## reaction TiCpCl3* → TiCpCl2* + Cl* on Al-terminated γ-TiAl(110) precovered with 5.8 C2H5 per nm², in-plane cell area 1.37 nm²
harmonic transition-state theory on r²SCAN+rVV10//rev-vdW-DF2 results
remark: the same calculation in rev-vdW-DF2 missed its lab check on clean surfaces' barriers; the surface itself rearranges; the energy of spin polarization is rev-vdW-DF2's; the layer rearranges into a higher form than its reference, and a lower one may exist; may include a further rebuilding of the surface; a lower path, on which other bonds change too, may exist; the slab's lower magnetic state isn't used; may be too fast, as any rise to the separated fragments isn't counted
log10(k_1/s⁻¹), forward step, T = 200 °C: -6.4
log10(k_1/s⁻¹), forward step, T = 300 °C: -3.0
log10(k_1/s⁻¹), forward step, T = 400 °C: -0.6
log10(s_r) at 300 °C, with s_r the reactive sticking coefficient without blocking by the layer: -15.2

## reaction ScCp3* → ScCp2* + (Cp)* on Al/Sc-terminated Al3Sc(111) precovered with 2.5 CH3CH(CH2)CH3 per nm², in-plane cell area 2.03 nm²
harmonic transition-state theory on r²SCAN+rVV10//rev-vdW-DF2 results
remark: the same calculation in rev-vdW-DF2 missed its lab check on clean surfaces' barriers; the barrier may be too high, as the path starts above the reactants' lowest state; only an estimate, as no saddle converged; may be too fast, as any rise to the separated fragments isn't counted
log10(k_1/s⁻¹), forward step, T = 200 °C: 5.3
log10(k_1/s⁻¹), forward step, T = 300 °C: 6.5
log10(k_1/s⁻¹), forward step, T = 400 °C: 7.4

## CH3OH* dissociating to CH3O* + H* on Rh(111) at 2.5 Me-amd/nm², 1.57 nm² cell, Me-amd: N,N'-dimethylacetamidinate
harmonic transition-state theory on r²SCAN+rVV10//rev-vdW-DF2 results
remark: the same calculation in rev-vdW-DF2 missed its lab check on clean surfaces' barriers; the slab's lower magnetic state isn't used
log10(k_1/s⁻¹), forward step, T = 200 °C: 6.0
log10(k_1/s⁻¹), forward step, T = 300 °C: 6.9
log10(k_1/s⁻¹), forward step, T = 400 °C: 7.6
log10(k_rev/s⁻¹) at 300 °C, per site at unit coverages: 5.5

## the reaction SiF3CH3* → SiF2CH3* + F* on Si-terminated Mo5Si3(110)
harmonic transition-state theory on RPBE//rev-vdW-DF2 results
remark: the reactant is unbound in this method, so this means little
log10(k_1/s⁻¹), forward step, T = 200 °C: -1.5
log10(k_1/s⁻¹), forward step, T = 300 °C: 0.8
log10(k_1/s⁻¹), forward step, T = 400 °C: 2.4

## elementary step SiF* → F* + Si* on the (110) surface of CoSi2 terminated by both Co and Si
harmonic transition-state theory on r²SCAN+rVV10//rev-vdW-DF2 results
remark: the same calculation in rev-vdW-DF2 missed its lab check on barriers
log10(k_1/s⁻¹), forward step, T = 200 °C: -6.1
log10(k_1/s⁻¹), forward step, T = 300 °C: -2.8
log10(k_1/s⁻¹), forward step, T = 400 °C: -0.4
log10(k_rev/s⁻¹) at 300 °C, per site at unit coverages: 3.2

## the reaction Al(N(CH3)2)2* + RuF5* → Al(N(CH3)2)2F* + RuF4* on Al/Ru-terminated RuAl(110)
harmonic transition-state theory on rev-vdW-DF2 results
remark: this method missed its lab check on barriers; a lower path, on which other bonds change too, may exist
log₁₀(k_1/s⁻¹), forward step, per site with θ = 1 for each adsorbed reactant, T = 200 °C: 7.5
log₁₀(k_1/s⁻¹), forward step, per site with θ = 1 for each adsorbed reactant, T = 300 °C: 8.5
log₁₀(k_1/s⁻¹), forward step, per site with θ = 1 for each adsorbed reactant, T = 400 °C: 9.2
log10(k_rev/s⁻¹) at 300 °C, per site at unit coverages: -8.9

## reaction Al(iPr-amd)(CH3)2* → Al(CH3)2* + iPr-amd* on Al/Cu-terminated η2-CuAl(001) (axes b < c < a), iPr-amd: N,N'-diisopropylacetamidinate
harmonic transition-state theory on RPBE//rev-vdW-DF2 results
remark: the reactant is unbound in this method, so this means little
log10(k_1/s⁻¹), forward step, T = 200 °C: 13.0
log10(k_1/s⁻¹), forward step, T = 300 °C: 13.1
log10(k_1/s⁻¹), forward step, T = 400 °C: 13.1

## reaction Sc(MeCp)2* → Sc(MeCp)* + (MeCp)* on Sc/Si-terminated ScSi(010) (axes c < a < b)
harmonic transition-state theory on r²SCAN+rVV10//rev-vdW-DF2 results
remark: the same calculation in rev-vdW-DF2 missed its lab check on barriers; a much lower path may exist; DFT didn't follow the whole path
log10(k_1/s⁻¹), forward step, T = 200 °C: -2.2
log10(k_1/s⁻¹), forward step, T = 300 °C: 0.5
log10(k_1/s⁻¹), forward step, T = 400 °C: 2.4
log10(k_rev/s⁻¹) at 300 °C, per site at unit coverages: 6.8

## MoO2Cl2(a) → MoO2Cl(a) + Cl(a) on Si-terminated Mo3Si(110) predosed to a coverage of 17.7 Mo atoms/nm², in-plane cell area 1.35 nm²
harmonic transition-state theory on rev-vdW-DF2 results
remark: this method missed its lab check on clean surfaces' barriers; an adsorbed state may be short-lived; it may split as it lands; may be too fast, as any rise to the separated fragments isn't counted
log10(k_1/s⁻¹), forward step, T = 200 °C: 12.0
log10(k_1/s⁻¹), forward step, T = 300 °C: 12.1
log10(k_1/s⁻¹), forward step, T = 400 °C: 12.2

## reaction Al(dmap)Cl* → AlCl* + dmap* on Al/Cu-terminated θ-CuAl2(101), dmap: 1-dimethylamino-2-propoxide
harmonic transition-state theory on optB88-vdW//rev-vdW-DF2 results
remark: the same calculation in rev-vdW-DF2 missed its lab check on barriers
log10(k_1/s⁻¹), forward step, T = 200 °C: -0.8
log10(k_1/s⁻¹), forward step, T = 300 °C: 1.7
log10(k_1/s⁻¹), forward step, T = 400 °C: 3.5
log10(k_rev/s⁻¹) at 300 °C, per site at unit coverages: 6.7

## surface step SiH3Cl* → SiH2Cl* + H* on the Ni termination of δ-Ni2Si(100) (cell axes b < a < c) covered beforehand with 5.7 CO per nm², in-plane cell area 1.05 nm²
harmonic transition-state theory on rev-vdW-DF2 results
remark: this method missed its lab check on clean surfaces' barriers; the layer rearranges into a higher form than its reference, and a lower one may exist; it may split as it lands
log10(k_1/s⁻¹), forward step, T = 200 °C: 12.9
log10(k_1/s⁻¹), forward step, T = 300 °C: 13.0
log10(k_1/s⁻¹), forward step, T = 400 °C: 13.0

## the reaction NH3* + I* → NH2* + HI* on Mo/Si-terminated tetragonal MoSi2(110)
harmonic transition-state theory on RPBE//rev-vdW-DF2 results
log₁₀(k_1/s⁻¹), forward step, per site with θ = 1 for each adsorbed reactant, T = 200 °C: -5.9
log₁₀(k_1/s⁻¹), forward step, per site with θ = 1 for each adsorbed reactant, T = 300 °C: -2.8
log₁₀(k_1/s⁻¹), forward step, per site with θ = 1 for each adsorbed reactant, T = 400 °C: -0.6
log10(k_rev/s⁻¹) at 300 °C, per site at unit coverages: 9.0

## reaction Ti(CH3)2(Cp)* → Ti(CH3)(Cp)* + CH3* on Si/Ti-terminated Ti5Si3(0001)
harmonic transition-state theory on RPBE//rev-vdW-DF2 results
remark: the program warned about an electronic state; the barrier may be far too high, as the path may not begin at the reactant's lowest pose
log10(k_1/s⁻¹), forward step, T = 200 °C: 7.0
log10(k_1/s⁻¹), forward step, T = 300 °C: 7.9
log10(k_1/s⁻¹), forward step, T = 400 °C: 8.6
log10(k_rev/s⁻¹) at 300 °C, per site at unit coverages: 2.2

## surface reaction cyclo[C(CH3)(SiH)CHCHCHCH]* → (MeCp)* + SiH* over Si-terminated ZrSi2(021), axis setting c < a < b
harmonic transition-state theory on RPBE//rev-vdW-DF2 results
log10(k_1/s⁻¹), forward step, T = 200 °C: 11.6
log10(k_1/s⁻¹), forward step, T = 300 °C: 12.1
log10(k_1/s⁻¹), forward step, T = 400 °C: 12.4
log10(k_rev/s⁻¹) at 300 °C, per site at unit coverages: 4.3

## reaction Rh(CH2CHCH2)(CO)2* → Rh(CH2CHCH)(CO)2* + H* on Si-terminated MnP-type RhSi(011) (axes b < a < c) precovered with 12.6 H per nm², in-plane cell area 1.58 nm²
harmonic transition-state theory on optB88-vdW//rev-vdW-DF2 results
remark: the same calculation in rev-vdW-DF2 missed its lab check on clean surfaces' barriers; the layer rearranges into a higher form than its reference, and a lower one may exist; may be too fast, as any rise to the separated fragments isn't counted
log10(k_1/s⁻¹), forward step, T = 200 °C: -5.7
log10(k_1/s⁻¹), forward step, T = 300 °C: -2.2
log10(k_1/s⁻¹), forward step, T = 400 °C: 0.2
log10(s_r) at 300 °C, with s_r the reactive sticking coefficient without blocking by the layer: -10.2

## CH2C(O)CHCHCHC + O → CH2C(O)CCHCHC + OH reaction with all species adsorbed on Pt(111)
harmonic transition-state theory on r²SCAN+rVV10//rev-vdW-DF2 results
remark: the same calculation in rev-vdW-DF2 missed its lab check on barriers
log₁₀(k_1/s⁻¹), forward step, per site with θ = 1 for each adsorbed reactant, T = 200 °C: -0.8
log₁₀(k_1/s⁻¹), forward step, per site with θ = 1 for each adsorbed reactant, T = 300 °C: 1.7
log₁₀(k_1/s⁻¹), forward step, per site with θ = 1 for each adsorbed reactant, T = 400 °C: 3.5
log10(k_rev/s⁻¹) at 300 °C, per site at unit coverages: 3.0

## the reaction Ir(C2H4)2(acac)* → Ir(C2H4)(acac)* + C2H4* on Ir(111) precovered with 15.5 Zn per nm², 1.61 nm² cell, acac: acetylacetonate
harmonic transition-state theory on rev-vdW-DF2 results
remark: this method missed its lab check on clean surfaces' barriers; may be too fast, as any rise to the separated fragments isn't counted
log10(k_1/s⁻¹), forward step, T = 200 °C: 5.5
log10(k_1/s⁻¹), forward step, T = 300 °C: 7.1
log10(k_1/s⁻¹), forward step, T = 400 °C: 8.2
log₁₀ of the surface reaction probability per collision from the gas phase at 300 °C: -4.3

## Al(CH3)Br(ads) → Al(CH3)(ads) + Br(ads) on Al-terminated D023-ZrAl3(110)
harmonic transition-state theory on rev-vdW-DF2 results
remark: this method missed its lab check on barriers
log10(k_1/s⁻¹), forward step, T = 200 °C: 11.8
log10(k_1/s⁻¹), forward step, T = 300 °C: 11.9
log10(k_1/s⁻¹), forward step, T = 400 °C: 12.0
log10(k_rev/s⁻¹) at 300 °C, per site at unit coverages: 10.9

## SiH3CH3* splitting into CH3* and SiH3* on the (111) facet of C54-TiSi2, Si-terminated, with 3.7 N(CH3)2 per nm² preadsorbed, in-plane cell area 1.36 nm²
harmonic transition-state theory on RPBE//rev-vdW-DF2 results
remark: the layer rearranges into a higher form than its reference, and a lower one may exist; the reactant is unbound in this method, so this means little
log10(k_1/s⁻¹), forward step, T = 200 °C: -14.4
log10(k_1/s⁻¹), forward step, T = 300 °C: -10.1
log10(k_1/s⁻¹), forward step, T = 400 °C: -7.1

## the reaction Mo(NH)I3* → MoNI3* + H* on Mo/N-terminated β-Mo2N(001)
harmonic transition-state theory on rev-vdW-DF2 results
remark: this method missed its lab check on barriers; the program warned about an electronic state; further bonds break past the saddle
log10(k_1/s⁻¹), forward step, T = 200 °C: 3.8
log10(k_1/s⁻¹), forward step, T = 300 °C: 5.5
log10(k_1/s⁻¹), forward step, T = 400 °C: 6.6
log10(k_rev/s⁻¹) at 300 °C, per site at unit coverages: 1.9

## the reaction CH3OH* → CH3O* + H* on Ru(0001) precovered with 2.9 PF3 per nm², 1.02 nm² cell
harmonic transition-state theory on RPBE//rev-vdW-DF2 results
log10(k_1/s⁻¹), forward step, T = 200 °C: 4.0
log10(k_1/s⁻¹), forward step, T = 300 °C: 5.6
log10(k_1/s⁻¹), forward step, T = 400 °C: 6.7
log10(k_rev/s⁻¹) at 300 °C, per site at unit coverages: 2.5

## reaction Ni(EtCp)2* → Ni(cyclo[C(CHCH3)CHCHCHCH])(EtCp)* + H* on Ni/Si-terminated NiSi(111) precovered with 5.2 Cl per nm², in-plane cell area 1.54 nm²
harmonic transition-state theory on rev-vdW-DF2 results
remark: this method missed its lab check on clean surfaces' barriers; the layer rearranges into a higher form than its reference, and a lower one may exist; the search may have missed a lower arrangement of the layer; may be too fast, as any rise to the separated fragments isn't counted
log10(k_1/s⁻¹), forward step, T = 200 °C: 5.5
log10(k_1/s⁻¹), forward step, T = 300 °C: 6.9
log10(k_1/s⁻¹), forward step, T = 400 °C: 7.9

## the reaction Ta(CH3O)N* + H* → TaN* + CH3OH* on N-terminated ε-TaN(10-11)
harmonic transition-state theory on optB88-vdW//rev-vdW-DF2 results
remark: the same calculation in rev-vdW-DF2 missed its lab check on barriers; a much lower path may exist
log₁₀(k_1/s⁻¹), forward step, per site with θ = 1 for each adsorbed reactant, T = 200 °C: -20.0
log₁₀(k_1/s⁻¹), forward step, per site with θ = 1 for each adsorbed reactant, T = 300 °C: -14.4
log₁₀(k_1/s⁻¹), forward step, per site with θ = 1 for each adsorbed reactant, T = 400 °C: -10.4
log10(k_rev/s⁻¹) at 300 °C, per site at unit coverages: 3.5

## CHCHCH* dissociation into C2H2* and CH* on Co(0001)
harmonic transition-state theory on rev-vdW-DF2 results
remark: this method missed its lab check on barriers; the saddle has no imaginary mode on a rigid slab; DFT didn't follow the whole path
log10(k_1/s⁻¹), forward step, T = 200 °C: 6.5
log10(k_1/s⁻¹), forward step, T = 300 °C: 7.7
log10(k_1/s⁻¹), forward step, T = 400 °C: 8.5
log10(k_rev/s⁻¹) at 300 °C, per site at unit coverages: 4.4

## conversion of adsorbed Hf(NH)F2 to adsorbed Hf(HF)NF on the Hf/N-terminated HfN(100) surface
harmonic transition-state theory on rev-vdW-DF2 results
remark: this method missed its lab check on barriers; probably too high; no saddle, and the path may rise further
log10(k_1/s⁻¹), forward step, T = 200 °C: -15.0
log10(k_1/s⁻¹), forward step, T = 300 °C: -10.1
log10(k_1/s⁻¹), forward step, T = 400 °C: -6.6

## the reaction Ni(iPr-amd)2* → Ni(iPr-amd)* + iPr-amd* on Al/Ni-terminated NiAl(110), iPr-amd: N,N'-diisopropylacetamidinate
harmonic transition-state theory on RPBE//rev-vdW-DF2 results
remark: the reactant is unbound in this method, so this means little
log10(k_1/s⁻¹), forward step, T = 200 °C: 10.1
log10(k_1/s⁻¹), forward step, T = 300 °C: 10.6
log10(k_1/s⁻¹), forward step, T = 400 °C: 10.9

## reaction MoCp2Cl2* → MoCp2Cl* + Cl* on Mo(110) precovered with 11.4 Si per nm², in-plane cell area 1.75 nm²
harmonic transition-state theory on r²SCAN+rVV10//rev-vdW-DF2 results
remark: the same calculation in rev-vdW-DF2 missed its lab check on clean surfaces' barriers; the surface itself rearranges; may be too fast, as any rise to the separated fragments isn't counted
log10(k_1/s⁻¹), forward step, T = 200 °C: 10.0
log10(k_1/s⁻¹), forward step, T = 300 °C: 10.6
log10(k_1/s⁻¹), forward step, T = 400 °C: 10.9

## Si2H6* dissociation to SiH3SiH2* + H* over Si-precovered, Si-terminated NbSi2(10-12) (13.7 adatoms/nm²), in-plane cell area 1.53 nm²
harmonic transition-state theory on r²SCAN+rVV10//rev-vdW-DF2 results
remark: the same calculation in rev-vdW-DF2 missed its lab check on clean surfaces' barriers; the layer has a lower arrangement that the search missed
log10(k_1/s⁻¹), forward step, T = 200 °C: 6.1
log10(k_1/s⁻¹), forward step, T = 300 °C: 7.1
log10(k_1/s⁻¹), forward step, T = 400 °C: 7.7
log10(k_rev/s⁻¹) at 300 °C, per site at unit coverages: -1.9
log₁₀ of the surface reaction probability per collision from the gas phase at 300 °C: -4.6

## reaction Ti(CH3)2Cp2* + H* → Ti(CH3)Cp2* + CH4* on Si-terminated TiSi(210) (axes b < c < a)
harmonic transition-state theory on optB88-vdW//rev-vdW-DF2 results
remark: the same calculation in rev-vdW-DF2 missed its lab check on barriers
log₁₀(k_1/s⁻¹), forward step, per site with θ = 1 for each adsorbed reactant, T = 200 °C: 2.6
log₁₀(k_1/s⁻¹), forward step, per site with θ = 1 for each adsorbed reactant, T = 300 °C: 4.5
log₁₀(k_1/s⁻¹), forward step, per site with θ = 1 for each adsorbed reactant, T = 400 °C: 5.9
log10(k_rev/s⁻¹) at 300 °C, per site at unit coverages: -3.1